{"compound": "BaMoFeP₂", "space_group": "I4̄m2", "method": "r2SCAN", "mean density of states in a window of roughly ±0.2 eV centred on EF [states/eV per atom]": 0.396, "spin polarisation near the Fermi level [%]": -33.09, "maximum local spin moment [Bohr magnetons]": 2.382}
{"compound": "EuIn₂Ir₄Ge₄(100) surface", "space_group": "I4̄2m", "system": "10.4 Å film", "method": "r2SCAN", "mean density of states in a window of roughly ±0.2 eV centred on EF [states/eV per atom]": 0.666, "spin polarisation near the Fermi level [%]": 40.97, "maximum local spin moment [Bohr magnetons]": 6.931}
{"compound": "TiRu₂Ge", "space_group": "Fm3̄m", "method": "PBEsol", "remark": "doubtful", "mean density of states in a window of roughly ±0.2 eV centred on EF [states/eV per atom]": 0.045}
{"compound": "BaAg₂(112̄0) surface", "space_group": "P6/mmm", "system": "7.2 Å film", "method": "HSE12", "mean density of states in a window of roughly ±0.2 eV centred on EF [states/eV per atom]": 0.299}